Task: estimate the rev-vdW-DF2 result for EtCp adsorbed on Ni/Si-terminated NiSi(111) precovered with 1.3 (EtCp) per nm² (A = 1.54 nm²).
Answer: closest C(ads)–Si(surf) contact 1.94 Å and longest carbon-carbon bond length in the adsorbate 1.55 Å

Task: estimate the rev-vdW-DF2 result for CH3NCH2 on Si-precovered (13.7 nm⁻²), Si-terminated NbSi2(10-12) (A = 1.53 nm²) (remark: the surface itself rearranges; the layer rearranges into a lower form than its reference).
Answer: closest C(ads)–Si(surf) contact 1.91 Å, closest N(ads)–Si(surf) contact 1.75 Å, longest C-H bond length in the adsorbate 1.11 Å and C-N bond length of the adsorbed species 1.46 Å

Q: What does rev-vdW-DF2 give for Mo(acac)3 adsorbed on Mo(110) precovered with 11.4 Si per nm² (1.75 nm² cell, acac: acetylacetonate)?
A: The closest C(ads)–Si(surf) contact is 1.96 Å, the closest O(ads)–Si(surf) contact is 1.74 Å, the longest carbon-carbon bond length in the adsorbate is 1.53 Å, the longest Mo-O bond length in the adsorbate is 2.21 Å and the longest C-O bond length in the adsorbate is 1.50 Å.

Q: What does rev-vdW-DF2 give for CCH2NH2/CoSi2(110) with mixed Co/Si termination?
A: The closest C(ads)–Si(surf) contact is 1.88 Å, the closest C(ads)–Co(surf) contact is 2.00 Å, the closest N(ads)–Co(surf) contact is 2.12 Å, the internal C-C bond length of the adsorbate is 1.52 Å, the C-H bond length of the adsorbed species is 1.10 Å and the C-N bond length of the adsorbed species is 1.50 Å.

Q: What does rev-vdW-DF2 give for CH3/N(CH3)2-covered tetragonal WSi2(112) (Si-terminated, 4.0 N(CH3)2/nm²) (A = 1.24 nm²)?
A: The closest C(ads)–Si(surf) contact is 1.91 Å and the C-H bond length of the adsorbed species is 1.10 Å.